DFT results

Compound & Case & Theory & Electron work function [eV] \\
\hline
Ti$_{2}$HfSb & (001)-oriented film, thickness t ≈ 8 Å (ordered-cell indices), Nb substitution at the outermost Ti sites & HSE06 & 4.23 \\